crystal & system & method & d_Si–Ga (4 nearest Ga) [angstrom] & Si–Ga stretching force constant for the 4 nearest Ga neighbors [eV/Å²] \\
\hline
zinc-blende gallium arsenide & Si$_\text{As}$ center, charge state -1 & HSE06 & 2.38 & 8.0 \\